Calculated properties

- MgCuInS3 (Cm): DFT (LDA) effective mass of electrons 0.10 m_e
- Al3As2Sb (P3m1): DFT (LDA) effective mass of electrons 0.09 m_e
- titanium orthosilicate (I-4): rSCAN (remark: doubtful) effective mass of electrons 3.96 m_e
- lutetium oxysulfide (P6_3/mmc): DFT-r2SCAN (remark: doubtful) effective mass of electrons 0.50 m_e
- NaTlS (P3m1): DFT-PBEsol effective mass of electrons 0.22 m_e
- CdIn2SnAs4 (I-42m): HISS effective mass of electrons 0.04 m_e
- TaNb2Te6H3 (Cm): SCAN+rVV10 (remark: doubtful) effective mass of electrons 0.43 m_e
- Fr2KYCl6 (Fm-3m): LDA+SOC effective mass of electrons 0.35 m_e
- Ga2Al2As3Sb (Cmm2): DFT (LDA) effective mass of electrons 0.06 m_e
- FrCdCl3 (Pm-3m): r2SCAN+SOC effective mass of electrons 0.27 m_e
- NbVO5 (Pmn2_1): rVV10 effective mass of electrons 1.55 m_e
- MgCd2S3 (P3m1): GLLB-SC effective mass of electrons 0.22 m_e
- PtSn2S3Se3 (P3m1): SCAN+rVV10 effective mass of electrons 0.42 m_e
- Sc2CdO4 (R3m): DFT (LDA) effective mass of electrons 0.46 m_e
- Cs3SO4Br (P-43m): DFT-PBEsol effective mass of electrons 0.46 m_e
- Rb2InGaS4 (P2/m): DFT-r2SCAN effective mass of electrons 0.30 m_e